First-principles data

HSE06 on r²SCAN+rVV10 geometries run on polar o-Hf0.5Zr0.5O2 with 6.25% of the cations replaced by Ga and 1.56% of the O sites left vacant as compensation, (001) thin film, in-plane biaxial strain 0%, one Hf15Zr15Ga2O63 quasirandom supercell, homogeneous ferroelectric switching along the polar/spacer layer-exchange path finished: calculated band gap (at the transition state) = 5.21 eV
PBEsol on r²SCAN+rVV10 geometries run on freestanding HfO2 membrane with (111) faces and 5 cation layers, derived from the polar oIII polymorph (Pca2_1), polarization along c, 1 F⁻ adsorbed on the positive surface and 1 H⁺ on the negative surface per 45 Å² cell (remark: not checked against measurements) finished: surface formation energy (mean of both faces, relative to the crystal and free HF at 0 K) = 0.92 J m⁻², E_form from bulk monoclinic P21/c and free molecular HF at 0 K = 317.9 meV per cation, E(parent bulk) − E(monoclinic P21/c bulk) = 60.0 meV per cation, formation energy per pair of surface charges from the clean film and HF (negative when energetically favoured) = -2.815 eV